{"compound": "LaAg2Cd8Tl", "space_group": "I41/amd", "method": "r2SCAN", "density [g/cm³]": 9.06, "energy above competing phases [meV/atom]": 32, "cohesive energy [eV/atom]": 1.87, "states at Fermi level [per eV per atom]": 0.26}
{"compound": "B11 TiAu", "method": "r2SCAN", "density [g/cm³]": 12.08, "cohesive energy [eV/atom]": 4.52, "states at Fermi level [per eV per atom]": 0.506}
{"compound": "Ni3Rh3O8", "space_group": "P4332", "method": "r2SCAN", "density [g/cm³]": 6.85, "energy above competing phases [meV/atom]": 35, "cohesive energy [eV/atom]": 4.78, "states at Fermi level [per eV per atom]": 0.16}
{"compound": "TaPd2", "space_group": "C2/m", "method": "r2SCAN", "density [g/cm³]": 14.00, "energy above competing phases [meV/atom]": 11, "cohesive energy [eV/atom]": 5.83, "states at Fermi level [per eV per atom]": 0.57}
{"compound": "SrHg3Ti4O12", "space_group": "Im-3", "method": "r2SCAN", "density [g/cm³]": 7.76, "energy above competing phases [meV/atom]": 40, "cohesive energy [eV/atom]": 5.24}
{"compound": "Ti4Os5Ge", "space_group": "P21/m", "method": "r2SCAN", "density [g/cm³]": 13.98, "energy above competing phases [meV/atom]": 0, "cohesive energy [eV/atom]": 6.98, "states at Fermi level [per eV per atom]": 0.06}
{"compound": "Sr3MgCdAs2Se2", "space_group": "R3m", "method": "r2SCAN+rVV10", "density [g/cm³]": 4.75, "energy above competing phases [meV/atom]": -2, "cohesive energy [eV/atom]": 3.88}
{"compound": "Ti3B20O6N20", "space_group": "P1", "method": "r2SCAN", "density [g/cm³]": 2.53, "energy above competing phases [meV/atom]": 36, "cohesive energy [eV/atom]": 6.82}
{"compound": "Lu2SeS2", "space_group": "C2/c", "method": "r2SCAN+rVV10", "density [g/cm³]": 6.70, "energy above competing phases [meV/atom]": 25, "cohesive energy [eV/atom]": 5.84}
{"compound": "Mn2FeNi4Cd4", "space_group": "P4/mmm", "method": "r2SCAN", "density [g/cm³]": 7.93, "energy above competing phases [meV/atom]": 261, "cohesive energy [eV/atom]": 2.97, "states at Fermi level [per eV per atom]": 0.43}
{"compound": "Na3Li12ScV15O45(BO3)", "space_group": "P1", "method": "PBEsol", "density [g/cm³]": 3.01, "energy above competing phases [meV/atom]": 31}
{"compound": "AlTi33N36", "space_group": "P4mm", "method": "r2SCAN", "density [g/cm³]": 5.03, "energy above competing phases [meV/atom]": 75, "cohesive energy [eV/atom]": 6.55, "states at Fermi level [per eV per atom]": 0.40}
{"compound": "KCr22S36", "space_group": "P-1", "method": "r2SCAN+U", "density [g/cm³]": 3.25, "energy above competing phases [meV/atom]": 57, "states at Fermi level [per eV per atom]": 0.41}
{"compound": "AcAl4", "space_group": "I4/mmm", "method": "PBEsol", "density [g/cm³]": 5.08, "energy above competing phases [meV/atom]": -18, "states at Fermi level [per eV per atom]": 0.48}
{"compound": "GdVO4", "space_group": "I41/a", "observed": "GdVO4 (zircon, I41/amd): density = 5.48 g/cm³ (single crystal)", "method": "r2SCAN", "density [g/cm³]": 6.18, "energy above competing phases [meV/atom]": 22, "cohesive energy [eV/atom]": 6.57}
{"compound": "CsCl-type HfOs", "method": "r2SCAN", "density [g/cm³]": 17.93, "energy above competing phases [meV/atom]": -236, "cohesive energy [eV/atom]": 8.01, "states at Fermi level [per eV per atom]": 0.13}
{"compound": "Sr2(CN2)F2", "space_group": "P-3m1", "method": "r2SCAN+rVV10", "density [g/cm³]": 3.62, "energy above competing phases [meV/atom]": 9, "cohesive energy [eV/atom]": 5.69}
{"compound": "BaO", "space_group": "P63/mmc", "observed": "BaO (rock salt, Fm-3m): density = 5.992 g/cm³ (298 K, X-ray density)", "method": "PBEsol", "density [g/cm³]": 6.27, "energy above competing phases [meV/atom]": -458}
{"compound": "Sc3Ta2S10", "space_group": "C2/m", "method": "r2SCAN+D4", "density [g/cm³]": 4.25, "states at Fermi level [per eV per atom]": 0.30}
{"compound": "BaCN2", "space_group": "R-3m", "observed": "BaCN2 (orthorhombic, Pn21a or Pnma): density = 3.11 g/cm³ (single crystal, X-ray density, X-ray diffraction)", "method": "r2SCAN+rVV10", "density [g/cm³]": 3.65, "energy above competing phases [meV/atom]": 40, "cohesive energy [eV/atom]": 5.83}
{"compound": "FrRbS", "space_group": "Pnma", "method": "rev-vdW-DF2", "density [g/cm³]": 4.99, "energy above competing phases [meV/atom]": -25}
{"compound": "BaLuGaSe4", "space_group": "Pnma", "method": "r2SCAN+rVV10", "density [g/cm³]": 5.28, "energy above competing phases [meV/atom]": 75, "cohesive energy [eV/atom]": 4.62}
{"compound": "LaHo3(OH)12", "space_group": "P-6", "method": "r2SCAN", "density [g/cm³]": 5.60, "energy above competing phases [meV/atom]": 8}
{"compound": "CaLa3Al6Th2O18", "space_group": "P321", "method": "r2SCAN+U", "density [g/cm³]": 7.06, "energy above competing phases [meV/atom]": 76, "states at Fermi level [per eV per atom]": 0.16}